First-principles data

crystal & symmetry & case & functional & remark & result \\
\hline
trigonal ordered Ga$_{0.25}$In$_{0.75}$As$_{0.5}$Sb$_{0.5}$ & P3m1 & - & SevenNet-0 (machine-learned potential) & - & lowest optical phonon at the zone centre (negative if imaginary) 29.17 cm⁻¹ \\
hexagonal mercuric oxide & P6$_3$mc & - & PBEsol+D3(BJ) & doubtful: it relaxed to a cell whose proportions differ from the given one's by over 8% & lowest optical phonon at the zone centre (negative if imaginary) 47.18 cm⁻¹ \\
trigonal Ge$_2$As$_2$Te$_5$ & P-3m1 & - & LDA & - & lowest optical phonon at the zone centre (negative if imaginary) -49.74 cm⁻¹ \\
Ga3ScO6 & R3 & - & MACE-MPA-0 (machine-learned potential) & - & lowest optical phonon at the zone centre (negative if imaginary) 148.0 cm⁻¹ \\
tetragonal TiZr$_2$VN$_4$ & P4mm & - & MACE-MPA-0 (machine-learned potential) & - & lowest optical phonon at the zone centre (negative if imaginary) 104.7 cm⁻¹ \\
B2NAs & P-4m2 & on the lattice of B2NP & MACE-MPA-0 (machine-learned potential) & doubtful: it relaxed to a cell whose proportions differ from the given one's by over 8% & lowest optical phonon at the zone centre (negative if imaginary) 301.5 cm⁻¹ \\
germanium selenide & - & 2D form & PBE & - & lowest optical phonon at the zone centre (negative if imaginary) 69.06 cm⁻¹ \\
TaNbP2 & P3m1 & - & PET-MAD-S 1.6 (machine-learned potential) & - & lowest optical phonon at the zone centre (negative if imaginary) -70.00 cm⁻¹ \\
monoclinic AlGaO$_3$ & Cm & - & PBE & - & lowest optical phonon at the zone centre (negative if imaginary) 123.2 cm⁻¹ \\
rhombohedral ordered Ge$_{0.75}$Si$_{0.25}$ & R3m & ε$_{biax}$ = -1.2% in the (11-20) plane & PBEsol & - & lowest optical phonon at the zone centre (negative if imaginary) 60.85 cm⁻¹ \\
In5P3Bi2 & I-4m2 & - & r2SCAN & - & lowest optical phonon at the zone centre (negative if imaginary) 24.39 cm⁻¹ \\
trigonal ordered AlSe$_{0.5}$S$_{0.5}$ & P-3m1 & using the Ga$_2$SeS cell parameters & PBE+D3(BJ) & - & lowest optical phonon at the zone centre (negative if imaginary) 27.66 cm⁻¹; mean electronic relative permittivity 6.415; long-wavelength refractive index (mean over directions) 2.533; birefringence (extraordinary less ordinary index) -0.280 \\
TiSiO4 & Cmmm & on the lattice of SnSiO4 & PBEsol & - & lowest optical phonon at the zone centre (negative if imaginary) -140.5 cm⁻¹ \\
rhombohedral GeSb$_7$ & R3m & - & PBE & - & lowest optical phonon at the zone centre (negative if imaginary) 43.67 cm⁻¹ \\
1T-germanium diselenide & P-3m1 & using the SnSe$_2$ cell parameters & vdW-DF-C09 & - & lowest optical phonon at the zone centre (negative if imaginary) 111.6 cm⁻¹ \\
R8 silicon & R-3 & -1% strain applied along the [0001] axis & PET-OMAD-S (machine-learned potential) & - & lowest optical phonon at the zone centre (negative if imaginary) 61.08 cm⁻¹ \\
tetragonal ordered AlP$_{0.8}$As$_{0.2}$ & I-4 & using the Al$_5$P$_4$Sb cell parameters & PET-OMat-S (machine-learned potential) & - & lowest optical phonon at the zone centre (negative if imaginary) 140.7 cm⁻¹ \\
tetragonal Ba$_3$ZrHf$_2$O$_9$ & P4/mmm & - & PBEsol & - & lowest optical phonon at the zone centre (negative if imaginary) 66.81 cm⁻¹; mean electronic relative permittivity 4.794; long-wavelength refractive index (mean over directions) 2.190; birefringence (extraordinary less ordinary index) -0.001 \\
SnSSe & - & 2D form & r2SCAN & - & lowest optical phonon at the zone centre (negative if imaginary) 69.61 cm⁻¹ \\
rhombohedral LiCuHBr & R3m & - & PBE & - & lowest optical phonon at the zone centre (negative if imaginary) 106.1 cm⁻¹; mean electronic relative permittivity 4.266 \\
tantalum diselenide & - & 2D form & optB88-vdW & - & lowest optical phonon at the zone centre (negative if imaginary) 128.2 cm⁻¹ \\
trigonal Co$_3$Cu$_4$Al & P3m1 & - & SevenNet-0 (machine-learned potential) & - & lowest optical phonon at the zone centre (negative if imaginary) 35.87 cm⁻¹ \\
trigonal ordered Sn$_{0.5}$Si$_{0.5}$O$_2$ & P321 & - & MACE-MPA-0 (machine-learned potential) & - & lowest optical phonon at the zone centre (negative if imaginary) -86.19 cm⁻¹ \\
tetragonal GaSbP$_2$ & P-4m2 & using the GaAlP$_2$ cell parameters & PET-OMat-S (machine-learned potential) & - & lowest optical phonon at the zone centre (negative if imaginary) -93.90 cm⁻¹ \\